ωB97M-V without VV10//ωB97X-D3(BJ) predicts that gaseous ZrHCl2 (name: dichlorohydridozirconium) has a permanent electric dipole moment of 0.19 D.